Crystal & Symmetry & System & Method & Remark & Phonon mean free path (MFP) at which cumulative κ reaches 50% of the total [nm] \\
\hline
ZnInGaO4 & R3m & N on O's site, ordered model, (3 Ga + 1 Zn)-coordinated O site, neutral, 1 unpaired electron, 1e20 defects/cm³, 300 K, relaxation-time approximation & HSE06 (partly with r2SCAN force constants) + T-matrix and Boltzmann transport & the same calculation in r2SCAN missed its lab check; leaves out scattering by the defect's spin or reorientation; the real, disordered material conducts heat much less well & 150 \\